Compound, Symmetry, Case, Theory, Remark, Result
ScNi₂Si₂, I4/mmm, -, LDA+U, -, volume 13.2 Å³ per atom
ordered K₀.₅Na₀.₅ZnBi, P4mm, -, HSE, without LO-TO splitting, highest zone-center phonon frequency 170 cm⁻¹
Ti₃Mn, Immm, 1.5 GPa, HSE, -, density of states within about 0.2 eV of the Fermi level 0.443 states/eV per atom; mean Fermi velocity 4.265 10⁵ m/s
GaAl3N2P2, P3m1, "+4.5% biaxial strain in the (0001) plane, other dimensions held", r²SCAN, -, lowest optical phonon at the zone centre (negative if imaginary) 92.83 cm⁻¹
Ga3AlAs2Sb2, P3m1, -, HSE, doubtful: the gap is so narrow that the bands may be inverted, hole mass (harmonic mean over directions) 0.119 m_e
Y₃Au₂In, P4/mmm, +1% (100) biaxial strain, HSE, -, volume 24.8 Å³ per atom
Ba3SSe2, Immm, on the lattice of Sr3SSe2, DSH, -, calculated band gap 2.82 eV
ordered Hg₀.₂₅Mg₀.₇₅O, P-4m2, -, MACE-MPA-0 (machine-learned potential), without LO-TO splitting, highest zone-center phonon frequency 571 cm⁻¹
Rb3ClI2, P-3m1, on the lattice of Cs3ClI2, HSE, -, mean distance to the nearest neighbour 3.739 Å; mean distance from the Rb site to its 6 nearest neighbours 3.777 Å
LaOsSi₃, I4mm, "(001) in-plane biaxial strain of -3%, no out-of-plane cell relaxation", SCAN+rVV10, -, calculated band gap 0.00 eV
Hf3TaO, Pm-3m, -, r²SCAN, -, volume 17.5 Å³ per atom
SrAu₂Sn, R-3m, -, DFT-LDA, -, volume 24.0 Å³ per atom